rhombohedral InCrO2 [R-3m, No. 166] (+1.5% (11-20) biaxial strain) was studied in optB88-vdW, where its N(E) within ~0.2 eV of E_F equals 0.292 states/eV per atom, its mean Fermi velocity ⟨v_F⟩ equals 2.261 10⁵ m/s and its largest single-site spin moment (m_max) equals 2.807 μB.